Calculated properties

Task: estimate the DFT-r2SCAN result for La5NS4 (space group R-3m).
Answer: colour CIELAB (L*) 48, colour CIELAB (a*) 35, colour CIELAB (b*) 2 and colour CIELAB (C*) 35

Q: What does DFT-r2SCAN give for Tm3B5O12 (space group Pmna)?
A: The electron density of states mass is 1.3 m_e, the effective density of conduction states at 300 K is 3.5e+19 per cm³, the distance to the next conduction band is 0.10 eV, the hole mass is 5.6 m_e, the hole density of states mass is 7.3 m_e and the effective density of valence states at 300 K is 5e+20 per cm³.

Q: What does DFT-r2SCAN give for TaNbW14 (space group Cmmm)?
A: The mean interband ε2 from 800 to 2500 nm is 28.

Q: What does DFT-r2SCAN give for LaRhAuGa2 (space group P4/nmm)?
A: The volume is 19.9 Å³ per atom.

Task: estimate the DFT-r2SCAN result for ordered IrGe0.5Si0.5 (space group Pmn2_1).
Answer: mean interband ε2 from 800 to 2500 nm 10

Q: What does DFT-r2SCAN give for LaY2Mg3Ir2Pt (space group Amm2)?
A: The states at the Fermi level is 0.50 per eV per atom.

Q: What does r²SCAN+U give for V3O5F (space group P-1)?
A: The hole mass (at 12° from the normal to the bc plane) is 3.9 m_e, the hole mass (at 12° from [1−11]) is 8.0 m_e and the hole mass (at 29° from the normal to the ac plane) is 9.4 m_e.

Q: What does r²SCAN+rVV10 give for SnGe2Se6 (space group C2/c)?
A: The distance to the next valence band is 0.01 eV.

Task: estimate the r²SCAN+rVV10 result for Tl3Ac2BiS6 (space group C2/m).
Answer: nearest neighbours (Bi–S) 2.85 Å, nearest neighbours (Ac–S) 2.97 Å and nearest neighbours (Tl–S) 3.21 Å

Q: What does DFT-r2SCAN give for HfTi2AlC (space group P4/mmm)?
A: The states at the Fermi level is 0.68 per eV per atom.

Q: What does r²SCAN shifted to the HSE06 gap give for SrErIO6 (space group P-31c)?
A: The refractive index at long wavelengths is 1.77, the electronic permittivity is 3.14, the refractive index at 589 nm is 1.80, the birefringence at long wavelengths is 0.067, the birefringence at 589 nm is 0.071 and the Abbe number is 46.

Q: What does r²SCAN+rVV10 give for ScInTeSe (space group R3m)?
A: The nearest neighbours (Sc–Se) is 2.71 Å, the nearest neighbours (Sc–Te) is 2.94 Å and the nearest neighbours (In–Te) is 3.29 Å.